Calculated properties

Q: What does HISS give for H interstitial (H_i) near the interface, m-HfO₂(001) on a-SiO₂ (within amorphous SiO₂, 1.6 Å off interface 1, attached to 1 O in charge state q = +1, to 1 Si in charge state q = -1) (remark: one site in one model; a metastable level in HSE06; includes a wider rearrangement of the stack; the H stays a proton, with its electrons on the stack's own atoms; the same calculation in HSE06 missed its lab check)?
A: The height of the +1/0 charge-state transition level above the valence band maximum of monoclinic HfO₂ is 6.17 eV and the height of the 0/-1 charge-state transition level above the valence band maximum of monoclinic HfO₂ is 3.81 eV.